First-principles data

Li$_2$ThPt$_2$ (R-3m); r2SCAN meta-GGA; B$_0$: 89 GPa
Im-3m Nb(110) on F-43m NiMnSb(110); r2SCAN+rVV10; work of separation per unit area: 3.33 J/m²; shortest nearest-neighbor distance across the interface: 2.58 Å; contact potential: 0.0623 eV